Simulation summary

compound; symmetry; method; remark; result
rhombohedral Ba₄CeS₆; R3̄c; r²SCAN+rVV10; -; "occupation n_5p per Ba atom 6.0; centroid of the occupied Ba 5p PDOS (E_VBM = 0) -11.81 eV; occupation n_5d per Ce atom 2.3; occupation n_4f per Ce atom 1.0; centroid of the occupied Ce 4f PDOS (E_VBM = 0) -0.56 eV; occupation n_3p per S atom 5.1"
orthorhombic Lu₇Pd₂Te₂; Imm2; r2SCAN meta-GGA; -; "hyperbolic spectral bandwidth Δ(ħω) 0.00 eV; avg. Im ε_inter for λ from 800 to 2500 nm 27"
orthorhombic MnRh₄Al₃; Pmmm; r2SCAN meta-GGA; -; "intraband plasma frequency 3.72 eV; rms electron group velocity at EF 6.03 ×10⁵ m/s; interconnect figure of merit ρλ 23.7 ×10⁻¹⁶ Ω m²; ħω_p,min 3.52 eV; maximum plasma frequency 3.88 eV; resistivity–mean free path product along the best axis 20.3 ×10⁻¹⁶ Ω m²"
monoclinic BaSrAs; P2₁/m; r²SCAN+rVV10; -; "saturation magnetization 0.010 T; P(EF) 43 %"
B8P4Br6; P-1; r²SCAN+rVV10; -; "shortest B–B bond length 1.65 Å; minimum B–Br interatomic distance 1.91 Å; minimum B–P interatomic distance 1.99 Å"
monoclinic K₂Tl₃GaI₆; C2/m; r²SCAN+rVV10; -; "absolute value of the nuclear quadrupole coupling constant of gallium 2.86 MHz; highest nuclear quadrupole resonance frequency of gallium 1.47 MHz"
K2Ni(SO4)2·6H2O; P21/c; r²SCAN+U; -; "occupation n_3p per K atom 6.0; centroid of the occupied K 3p PDOS (E_VBM = 0) -11.25 eV; occupation n_3d per Ni atom 8.2; centroid of the occupied Ni 3d PDOS (E_VBM = 0) -1.82 eV; occupation n_1s per H atom 0.4; centroid of the occupied H 1s PDOS (E_VBM = 0) -7.13 eV"
Ba2AuGeSi2; Fmmm; r2SCAN meta-GGA; metallic, and in good metals electrons carry most of the heat; "B/G 1.40; longitudinal wave velocity 4.30 km/s; shear wave velocity 2.60 km/s; mean sound velocity vm 2.87 km/s; θD 286 K; minimum lattice thermal conductivity 0.59 W/mK"